DFT results

- α-In<sub>2</sub>Se<sub>3</sub>-type Ga<sub>2</sub>Se<sub>3</sub> monolayer, in a form with sixfold metals and the middle anion off-centre, on its own relaxed lattice: GGA-PBEsol (remark: not checked against measurements) energy relative to the polar phase 111.77 meV per 5-atom cell
- single-layer α-In<sub>2</sub>Se<sub>3</sub>-structured In<sub>2</sub>S<sub>2</sub>Se with atomic planes S/In/Se/In/S from the bottom up, in a form with sixfold metals and the middle anion off-centre, on the polar form's lattice: r2SCAN+rVV10 (remark: not checked against measurements) energy relative to the polar phase -70.81 meV per 5-atom cell
- single-layer α-In<sub>2</sub>Se<sub>3</sub>-structured In<sub>2</sub>Se<sub>2</sub>Te with atomic planes Se/In/Te/In/Se from the bottom up, in a form with sixfold metals and the middle anion off-centre, on the polar form's lattice: r2SCAN+rVV10 (remark: not checked against measurements) energy relative to the polar phase -52.33 meV per 5-atom cell
- single-layer α-In<sub>2</sub>Se<sub>3</sub>-structured Ga<sub>2</sub>SeTe<sub>2</sub> with atomic planes Te/Ga/Se/Ga/Te from the bottom up, in a form with one fourfold metal, as in the polar form, but sheared, on its own relaxed lattice: r²SCAN (remark: not checked against measurements; the gap closes away from the polar form, so it's sensitive to the k-mesh; the polar form is unstable) energy relative to the polar phase -8.87 meV per 5-atom cell